Calculated properties

Q: What does r2SCAN+rVV10 give for a surface N atom (bonded to 5 Ta; level with the surface's top heavy atom; one of 4 alike) of clean (100) facet of the cubic polymorph of TaN (distorted structure) (remark: the thin slab distorts; the surface is metastable, as it has a lower form)?
A: The shortest N–Ta bond length is 2.15 Å and the max. N-Ta bond distance is 2.69 Å.

Q: What does harmonic transition-state theory on r2SCAN+rVV10//rev-vdW-DF2 give for the reaction Ni(iPr-dad)2* → Ni(iPr-dad)* + iPr-dad* on Ni-terminated δ-Ni2Si(100) (axes b < a < c) (iPr-dad: 1,4-diisopropyl-1,4-diazabutadiene) (remark: the same calculation in rev-vdW-DF2 missed its lab check on barriers)?
A: The base-10 logarithm of the per-site reverse rate constant in s⁻¹ at 300 °C and unit coverages is -18.0 and the log₁₀ of the surface reaction probability per collision from the gas phase at 300 °C is 0.0.